When neutral H at an interstitial site in nickel monosulfide (space group P4_2/mmc) (supercell size: 32 atoms, chemical potential limit: S-rich) is calculated with PET-OMAD-S (machine-learned potential), the energy of formation is -0.1 eV.
We ran DFT (PBEsol) on a neutral missing P atom in CaP2Zn2 (space group P-1) (30-atom supercell at +1.5% equibiaxial strain parallel to (10-10), pure elements as reservoirs) and found that its energy of formation is 3.0 eV.
We ran DFT (PBE) on a neutral Re vacancy (site 2 of 2) in Re (space group P63/mmc) (36-atom cell, from the pure elements) and found that its energy of formation is 3.6 eV.
When neutral F at an interstitial site in InNb2O8Sc (space group P2) (24-atom host supercell, chemical potentials taken from the elemental phases) is calculated with DFT (PBEsol), the energy of formation is 0.6 eV.